We ran RPBE + a wind-force scattering model on the impurity-diffusion jump of one chromium atom into a neighboring molybdenum vacancy in Mo (space group No. 229) (d = 2.73 Å, Δ(x, y, z) = (0.5, 0.5, 0.5) in fractional coordinates) (remark: the same calculation in r2SCAN missed its lab check; the functionals differ widely; its sign is often wrong in transition metals) and found that its electromigration wind-force coefficient K, Z*_wind × ρ, with j parallel to the jump vector (negative = force in the direction of electron flow) is -100 μΩ cm.

We ran LAK + a wind-force scattering model on the jump of one matrix hafnium atom into an adjacent vacant hafnium site in HfAl (space group No. 63) (d = 3.28 Å, Δ(x, y, z) = (0.5, 0.17, 0.5) in fractional coordinates) (remark: the same calculation in r2SCAN missed its lab check; its sign is often wrong in transition metals) and found that its electromigration wind-force coefficient K, Z*_wind × ρ, with j parallel to the jump vector (negative = force in the direction of electron flow) is 22 μΩ cm.

When the jump of one host Ta atom into a neighboring Ta vacancy in Ta (space group Im-3m) (2.86 Å jump with fractional vector 0.5, 0.5, 0.5) is calculated with LAK + a wind-force scattering model (remark: the same calculation in r2SCAN missed its lab check; its sign is often wrong in transition metals), the electromigration wind-force coefficient K, Z*_wind × ρ, with j parallel to the jump vector (negative = force in the direction of electron flow) is 67 μΩ cm.

We ran r2SCAN + a wind-force scattering model on the jump of one matrix aluminum atom into an adjacent vacant aluminum site in Al5W (space group No. 182) (initial site 2d (Al), final site 6g (Al), separation 2.74 Å, jump vector (0, -0.33, 0.25) in units of the lattice vectors) (remark: this method missed its lab check; the calculated sign isn't robust; its sign is often wrong in transition metals) and found that its electromigration wind-force coefficient K, Z*_wind × ρ, with j parallel to the jump vector (negative = force in the direction of electron flow) is 1 μΩ cm, its product of resistivity and wind effective charge number, K, current along the c axis (negative if the atom is pushed with the electrons) is 10 μΩ cm and its K (Z_wind × ρ, electron wind), j ⊥ c, negative in the direction of electron flow is -14 μΩ cm.

We ran RPBE + a wind-force scattering model on the impurity-diffusion jump of one ruthenium atom into a neighboring copper vacancy in Cu (space group No. 225) (d = 2.53 Å, Δ(x, y, z) = (0, 0.5, 0.5) in fractional coordinates) (remark: the same calculation in r2SCAN missed its lab check; not relaxed in its magnetic state) and found that its electromigration wind-force coefficient K, Z*_wind × ρ, with j parallel to the jump vector (negative = force in the direction of electron flow) is -731 μΩ cm.

We ran r2SCAN + a wind-force scattering model on the jump of one matrix aluminum atom into an adjacent vacant aluminum site in Al3Ti (space group No. 139) (Al(4d) → equivalent Al(4d) in the Al3Ti-type (D0_22) structure, d = 2.71 Å, jump vector (-0.5, -0.5, 0) in units of a, b, c) (remark: this method missed its lab check; the scattering model may not suit this case; its sign is often wrong in transition metals) and found that its electromigration wind-force coefficient K, Z*_wind × ρ, with j parallel to the jump vector (negative = force in the direction of electron flow) is -122 μΩ cm.

We ran LAK + a wind-force scattering model on the jump of one matrix ruthenium atom into an adjacent vacant ruthenium site in RuAl (space group No. 221) (d = 2.98 Å, Δ(x, y, z) = (1, 0, 0) in fractional coordinates) (remark: the same calculation in r2SCAN missed its lab check; its sign is often wrong in transition metals) and found that its electromigration wind-force coefficient K, Z*_wind × ρ, with j parallel to the jump vector (negative = force in the direction of electron flow) is -143 μΩ cm.

When the jump of one matrix niobium atom into an adjacent vacant niobium site in Nb3Al (space group No. 223) (d = 3.18 Å, Δ(x, y, z) = (-0.25, 0.5, -0.25) in fractional coordinates) is calculated with LAK + a wind-force scattering model (remark: the same calculation in r2SCAN missed its lab check; the lattice has imaginary phonons in one or more functionals; its sign is often wrong in transition metals), the electromigration wind-force coefficient K, Z*_wind × ρ, with j parallel to the jump vector (negative = force in the direction of electron flow) is -42 μΩ cm.